transition-state theory on rev-vdW-DF2//r2SCAN+rVV10 gives the reaction [C4H9S]* + MoO2Cl2 → Cl* + [C4H9S]MoO2Cl* at a full inhibitor layer of butanethiol (bound by BuSH + OH* → C4H9S* + H2O; 3.8 per nm²), less one molecule per cell, on OH-covered m-HfO<sub>2</sub>(-111) (terminal hydroxyls: 2.3 nm⁻², bridging hydroxyls: 2.3 nm⁻²) (1.31 nm² supercell, gas pressure 10 Pa) (remark: not checked against measurements; from a constrained structure, not a true saddle; in the adsorbed product the ligand only bridges to the surface; with estimated vibrations) a log10 of the reverse rate constant in s⁻¹ at 400 °C of 7.3.
HSE06-D3(BJ)//r2SCAN+rVV10 predicts that the reaction O-[C3H9Si]* + MoO2Cl2 → O-MoOCl2(O[C3H9Si])* at a full inhibitor layer of (dimethylamino)trimethylsilane (bound by SiMe3(NMe2) + H* → SiC3H9* + C2H7N; 2.8 per nm²), less one molecule per cell, on hydroxylated (0001) surface of wurtzite ZnO with 5.6 bridging OH groups per nm² (1.44 nm² periodic slab model) (remark: not checked against measurements; other bonds change too; the polar slab has an unscreened field) has an E(adsorbed products) − E(separated reactants) of -1.90 eV.
r2SCAN+rVV10 gives the reaction SiMe2(tBu)(NMe2) → SiMe2(tBu)* + NMe2* (SiMe2(tBu)(NMe2) = (tert-butyl)(dimethylamino)dimethylsilane) on clean tungsten (110) surface (1.13 nm² periodic slab model) (remark: this method missed its lab check on barriers) an energy barrier with respect to the adsorbed state of 0.74 eV and a transition-state level, with the zero of energy at the separated reactants of -0.51 eV.
ωB97M-V//r2SCAN+rVV10 predicts that bis(ethylcyclopentadienyl)ruthenium adsorbed on a full inhibitor layer of (dimethylamino)dimethyl(octyl)silane (bound by SiMe2(nOct)(NMe2) + H* → SiC10H23* + C2H7N; 2.8 per nm²) on OH-terminated amorphous SiO<sub>2</sub> (4.1 OH nm⁻²) (1.45 nm² periodic slab model) (remark: not checked against measurements; one patch of a glass that a learned potential made; the slab has a lower form) has a ΔE<sub>ads</sub> for the molecularly adsorbed state (negative = stable) of -1.26 eV.
transition-state theory on optB88-vdW//r2SCAN+rVV10 gives the reaction C2H5S* → C2H5* + S* at a full inhibitor layer of diethyl disulfide (bound by Et2S2 → 2 C2H5S*; 2.5 per nm²) on bare Ru(0001) (1.57 nm² cell) (remark: r2SCAN+rVV10 missed its lab check on layers' densities and losses; the products may lie far above their lowest places; with estimated vibrations) a log10 of the reverse rate constant in s⁻¹ at 250 °C of 8.0.
rev-vdW-DF2//r2SCAN+rVV10 gives the reaction [C7H8N]* + Ru(EtCp)2 → EtCp* + [C7H8N]Ru(EtCp) (Ru(EtCp)2 = bis(ethylcyclopentadienyl)ruthenium) at a full inhibitor layer of p-toluidine (bound by toluidine → C7H8N* + ½ H2; 5.6 per nm²) on bare (100) face of TiN (1.78 nm² periodic slab model) (remark: not checked against measurements; a surface atom is drawn up, over an unknown barrier; an inhibitor lifts off the surface, over an unknown barrier; from a constrained structure, not a true saddle; its electronic state is in doubt) a transition-state level, with the zero of energy at the separated reactants of 8.21 eV and an energy barrier with respect to the adsorbed state of 8.72 eV.
transition-state theory on rev-vdW-DF2//r2SCAN+rVV10 predicts that tricarbonyl(trimethylenemethane)ruthenium adsorbed on a full inhibitor layer of p-toluidine (bound by toluidine → C7H8N* + ½ H2; 4.0 per nm²) on clean copper (111) surface (1.48 nm² supercell, gas pressure 10 Pa) (remark: not checked against measurements; with estimated vibrations) has a common logarithm of the fraction of sites occupied by the intact molecule at equilibrium at 250 °C, disregarding reactions of -11.0.
transition-state theory on r2SCAN+rVV10 gives the reaction [C8H18O3P]* + Mo(CO)6 → [C8H18O3P]Mo(CO)5* + CO at a full inhibitor layer of octylphosphonic acid (bound by OctPO3H2 → OctPO3H2*; 4.5 per nm²), less one molecule per cell, on OH-terminated amorphous Al<sub>2</sub>O<sub>3</sub> (7.2 OH nm⁻²) (1.11 nm² supercell, gas pressure 10 Pa) (remark: not checked against measurements; one patch of a glass that a learned potential made; the reference layer relaxed to a lower form; the slab has a lower form; with estimated vibrations) a log10 of the net rate per site in s⁻¹ at 150 °C, ignoring competing reactions of -14.4, a log10 of the net rate per site in s⁻¹ at 250 °C, ignoring competing reactions of -11.7 and a log10 of the net rate per site in s⁻¹ at 350 °C, ignoring competing reactions of -9.8.
optB88-vdW//r2SCAN+rVV10 gives the reaction [O]* + MoOF4 → F* + [O]MoOF3* at a full inhibitor layer of acetic acid (bound by AcOH → C2H3O* + O* + ½ H2; 3.9 per nm²) on clean molybdenum (110) surface (1.54 nm² periodic slab model) (remark: not checked against measurements) an E(adsorbed products) − E(separated reactants) of -1.83 eV.
transition-state theory on rev-vdW-DF2//r2SCAN+rVV10 predicts that the reaction [C2H3O2]* + MoCl5 → Cl* + [C2H3O2]MoCl4 at a full inhibitor layer of acetic acid (bound by AcOH + OH* → C2H3O2* + H2O; 3.4 per nm²), less one molecule per cell, on amorphous WO<sub>3</sub> with 4.1 OH/nm² (model of the native oxide on W) (1.46 nm² supercell, gas pressure 10 Pa) (remark: not checked against measurements; from a constrained structure, not a true saddle; one patch of a glass that a learned potential made; with estimated vibrations) has a log10 of the net rate per site in s⁻¹ at 250 °C, ignoring competing reactions of -4.3, a log10 of the net rate per site in s⁻¹ at 400 °C, ignoring competing reactions of -3.5 and a log10 of the net rate per site in s⁻¹ at 550 °C, ignoring competing reactions of -2.9.
r2SCAN+rVV10 gives tetrakis(dimethylamido)hafnium adsorbed on a full inhibitor layer of bis(dimethylamino)dimethylsilane (bound by SiMe2(NMe2)2 → SiC4H12N* + C2H6N*; 1.3 per nm²), less one molecule per cell, on uncovered cubic TaN(100) in a distorted form (1.54 nm² periodic slab model) (remark: the ideal slab's distortion is peculiar to this cell) a shortest distance from the molecule's N to the surface's Ta of 2.31 Å, a shortest distance from the molecule's Hf to the surface's N of 2.04 Å, a z(Hf, precursor) − z(top heavy atom, undisturbed layer) of -0.9 Å and a q<sub>Bader</sub> of the adsorbed molecule of -0.25 e.
optB88-vdW//r2SCAN+rVV10 predicts that the reaction MoF6 → MoF5* + F* on clean rhodium (111) surface (0.99 nm² periodic slab model) (remark: not checked against measurements; its electronic state is in doubt; r2SCAN+rVV10's magnetism here may be an artefact) has an annealed-surface reaction energy, separated reactants to adsorbed products of -0.72 eV.
rev-vdW-DF2//r2SCAN+rVV10 predicts that MoF6 adsorbed on β-Si<sub>3</sub>N<sub>4</sub>(0001) with 6.0 Si-H/nm² and 6.0 NH/nm² (1.50 nm² periodic slab model) (remark: not checked against measurements; includes a rearrangement of the surface; the adsorbed molecule has a nearly broken bond) has a ΔE<sub>ads</sub> for the molecularly adsorbed state (negative = stable) of -1.17 eV.
rev-vdW-DF2//r2SCAN+rVV10 gives the reaction Ru(tmm)(CO)3 → Ru(tmm)(CO)2* + CO (Ru(tmm)(CO)3 = tricarbonyl(trimethylenemethane)ruthenium) at a full inhibitor layer of 3-hexyne (bound by hexyne + H* → C6H11*; 2.8 per nm²), less one molecule per cell, on wurtzite-structure (B4) CoO(0001) with 5.7 bridging OH per nm², standing in for the native oxide of cobalt (1.40 nm² periodic slab model) (remark: not checked against measurements; this method nearly closes the oxide's gap) an E(adsorbed products) − E(separated reactants) of 0.63 eV and a reaction energy including product desorption, relative to the separated reactants of 0.62 eV.
r2SCAN+rVV10 predicts that the reaction Si-H* + MoO2Cl2 → Si-Cl* + MoHO2Cl on Si<sub>0.5</sub>Ge<sub>0.5</sub>(100)(2×1) at 1 ML H coverage (one H on each dimer atom) (1.22 nm² periodic slab model) (remark: not checked against measurements; one random arrangement of the alloy) has an E(adsorbed products) − E(separated reactants) of 0.05 eV, a reaction energy including product desorption, relative to the separated reactants of 0.53 eV and a desorption energy of the gaseous by-product of 0.49 eV.